Simulation summary

Crystal	System	Functional	Remark	Relative phase energy E − E(rutile) [meV per formula unit]
gallium-doped TiO₂ anatase with interstitial lithium (2 Ga in place of Ti and 2 Li_int in 8 formula units)	relaxed to zero stress, lowest-energy configuration sampled	PBEsol	the same calculation in r2SCAN+rVV10 missed its lab check; functionals give different forms of the rutile cell; these methods wrongly put other TiO2 phases below rutile	-62.9
α-PbO2-type TiO2 with 2 Sc for Ti and 2 F for O in 8 formula units	lowest arrangement found, stress-free	PBEsol	the same calculation in r2SCAN+rVV10 missed its lab check; these methods wrongly put other TiO2 phases below rutile; the α-PbO2-type cell's phonons weren't tested	-21.9
α-PbO₂-type TiO₂ with 3 Ge substituted for Ti per 8 formula units	single quasirandom configuration, fully relaxed at zero pressure	r2SCAN+rVV10	this method missed its lab check; these methods wrongly put other TiO2 phases below rutile; the α-PbO2-type cell's phonons weren't tested	-7.8
anatase polymorph of TiO₂ with 4 In and 4 Ta incorporated substitutionally at Ti sites for every 8 formula units	relaxed to zero stress, lowest-energy configuration sampled	r2SCAN+rVV10	this method missed its lab check; these methods wrongly put other TiO2 phases below rutile	84.7
baddeleyite-type TiO2 with 6 Hf for Ti in 8 formula units	single quasirandom configuration, fully relaxed at zero pressure	HSE06 on r2SCAN+rVV10 geometries	not checked against measurements; these methods wrongly put other TiO2 phases below rutile; the baddeleyite-type cell's phonons weren't tested	-30.7
lanthanum-doped TiO₂ anatase with interstitial hydrogen (1 La in place of Ti and 1 H_int in 16 formula units)	relaxed to zero stress, lowest-energy configuration sampled	HSE06 on r2SCAN+rVV10 geometries	the same calculation in r2SCAN+rVV10 missed its lab check; the rutile cell is partly reconstructed; the rutile cell can't hold a distortion that may lower it; these methods wrongly put other TiO2 phases below rutile	-99.2
brookite TiO2 with 5 Hf for Ti in 8 formula units	one quasi-random cell, stress-free	HSE06 on r2SCAN+rVV10 geometries	the same calculation in r2SCAN+rVV10 missed its lab check; these methods wrongly put other TiO2 phases below rutile; the brookite cell's phonons weren't tested	-28.0
(Sc, Mo) co-doped TiO₂ in the α-PbO₂ structure (2 Sc and 1 Mo on Ti sites per 8 f.u.)	relaxed to zero stress, lowest-energy configuration sampled	PBEsol	the same calculation in r2SCAN+rVV10 missed its lab check; these methods wrongly put other TiO2 phases below rutile; the α-PbO2-type cell's phonons weren't tested	-45.9